Computed values

When anti-CdI2-type dititanium monoxide is calculated with PBEsol, the resistivity times mean free path, ρλ (in the basal plane) is 22.40 10⁻¹⁶ Ω m² and the resistivity times mean free path, ρλ (along c) is 10.65 10⁻¹⁶ Ω m².

When Cd3MnTe4 [Pmm2] (+3% biaxial strain in the (001) plane) is calculated with PBEsol, the hole mass (harmonic mean over directions) is 0.261 m_e, the largest spin moment on one atom is 4.128 μB, the energy relative to the unstrained cell is 6.804 meV/atom and the mean in-plane stress, positive in tension is 1.089 GPa.

In the lab, BaTiO3 (tetragonal, P4mm) shows a smallest direct gap of 3.13 eV (single crystal, 298 K, from k^2 extrapolation, optical absorption edge). We ran r²SCAN on rhombohedral barium metatitanate and found that its calculated smallest direct gap is 3.431 eV.

When orthorhombic ZrPtGe₂ (zirconium platinum germanide) [Pmn2₁] (+3.6% biaxial strain in the (010) plane, other dimensions held) is calculated with PBE+SOC, the density of states within about 0.2 eV of the Fermi level is 0.445 states/eV per atom.